Simulation summary

a single Mg adatom on W(110) (unreacted with the surface) was studied in RPBE (remark: the same calculation in r2SCAN+rVV10 missed its lab check), where its energy gain on adsorption of an isolated atom, E(slab) + E(free atom) − E(adatom/slab) equals 1.76 eV.